DFT results

Task: estimate the harmonic transition-state theory on optB88-vdW//rev-vdW-DF2 result for the reaction Rh(acac)(cod)* → Rh(acac)* + cod* on Rh(111) precovered with 1.3 acac per nm² (1.57 nm² cell, acac: acetylacetonate, cod: 1,5-cyclooctadiene) (remark: the same calculation in rev-vdW-DF2 missed its lab check on clean surfaces' barriers; may be too fast, as any rise to the separated fragments isn't counted).
Answer: log10 k_f(200 °C) in s⁻¹ -8.5, log10 k_f(300 °C) in s⁻¹ -4.4, log10 k_f(400 °C) in s⁻¹ -1.6 and log10 of the reactive sticking coefficient at 300 °C, neglecting site blocking by the layer -2.6

Q: What does harmonic transition-state theory on RPBE//rev-vdW-DF2 give for the reaction CHCHCHCHCCH* → CHCCHCHCHC* + H* on N/Ti-terminated TiN(100)?
A: The log10 k_f(200 °C) in s⁻¹ is -0.6, the log10 k_f(300 °C) in s⁻¹ is 1.8, the log10 k_f(400 °C) in s⁻¹ is 3.4 and the log10 of the site-normalized backward rate constant in s⁻¹ at unit coverages, 300 °C is 9.2.

Task: estimate the harmonic transition-state theory on optB88-vdW//rev-vdW-DF2 result for SiF2(CH3)2* → SiF2CH3* + CH3* on Pt(111) (remark: the same calculation in rev-vdW-DF2 missed its lab check on barriers).
Answer: log10 k_f(200 °C) in s⁻¹ -1.6, log10 k_f(300 °C) in s⁻¹ 0.6, log10 k_f(400 °C) in s⁻¹ 2.1, log10 of the site-normalized backward rate constant in s⁻¹ at unit coverages, 300 °C -6.6 and log₁₀ of the surface reaction probability per collision from the gas phase at 300 °C -10.8

Task: estimate the harmonic transition-state theory on r²SCAN+rVV10//rev-vdW-DF2 result for dissociation of adsorbed MoF2 into MoF* and F* on Si-terminated Mo5Si3(110) (remark: the same calculation in rev-vdW-DF2 missed its lab check on barriers; no saddle, as the path falls straight to the products).
Answer: log10 k_f(200 °C) in s⁻¹ 12.3, log10 k_f(300 °C) in s⁻¹ 12.4, log10 k_f(400 °C) in s⁻¹ 12.4 and log10 of the site-normalized backward rate constant in s⁻¹ at unit coverages, 300 °C 8.1